According to DFT-LDA, PbV3C (Cmcm) (at 8 GPa) has a calculated E_g of 0.0 eV.
At the vdW-DF-cx level, NbSnS2Se2 (P-3m1) (-0.5% biaxial strain in the (0001) plane) shows an electronic density of states near the Fermi level (within about 0.2 eV) of 0.373 states/eV per atom.
According to SCAN0, AgRaSCl (P4/nmm) (remark: doubtful: differences from other cells or methods may come from unequal k-meshes, smearings or other settings) has a calculated E_g of 3.2 eV.
At the OFR2 level, Mn6N (P-31m) (remark: doubtful: it includes the strain energy of another functional's geometry) shows a formation energy of -0.1 eV atom⁻¹.
At the r²SCAN+rVV10+SOC level, C10H22MnN4O16P4 (P-1) (at 2.5 GPa) (remark: doubtful) shows an average electron effective mass of 6.67 mₑ.
At the PBEsol+U+SOC level, AgGdMg2 (I4/mmm) shows a total magnetic moment per atom of 0.0 μB/atom.
According to r2SCAN meta-GGA, Cu3AgNb4O12 (P1) (at 7.5 GPa) has an atomic volume of 11 Å^3/atom.
According to SCAN, HgBe3S4 (P-43m) has an average electron effective mass of 0.22 mₑ.
At the PET-MAD-S 1.6 (machine-learned potential) level, PbSnSeTe (Pmm2) shows an atomic volume of 32 Å^3/atom.
At the DFT-LDA level, AlLi7 (P-1) shows a B_0 of 24 GPa.
At the DFT (PBEsol) level, AuHgNi10 (C2/m) shows an a of 7.225 Å, a unit-cell edge length b of 7.215 Å, a lattice constant c of 5.669 Å, a theoretical density of 11.67 g/cm3, a mean NN distance of 2.465 Å and a lattice parameter β (conventional cell) of 108.6 °.
At the r2SCAN meta-GGA level, Al2AuS3I (Cm) shows a calculated E_g of 1.7 eV.
According to HSE06 hybrid DFT, arsenopyrite-type iridium pernitride (-2.25% biaxial strain in the (100) plane) (remark: doubtful: two programs disagree under PBEsol) has a strain energy per atom of 31.22 meV atom⁻¹.
At the DFT (PBEsol) level, Bi2InCu2 (P21/m) (on the lattice of Au2InBi2) (remark: doubtful) shows an electronic density of states near the Fermi level (within about 0.2 eV) of 0.421 states/eV per atom.
At the r2SCAN meta-GGA level, VMnLi4P3O12 (P1) shows a total magnetic moment per atom of 0.3 μB/atom.
According to r2SCAN meta-GGA, PtRh2Mg6 (P-3m1) (-1% biaxial strain in the (0001) plane) has a relative change in the (0001) interplanar spacing of 0.645 %.